First-principles data

| crystal | symmetry | functional | calculated Eg [eV] |
|---|---|---|---|
| AsITe | P3m1, trigonal | HSE06 | 1.38 |
| La₃Na₃Se₈Sn₂ | C2, monoclinic | HSE06 | 1.56 |
| AsPb | Fm3̄m, cubic | GGA-PBEsol | 0.00 |
| HgI₄Zn | Pban, orthorhombic | HSE06 | 2.41 |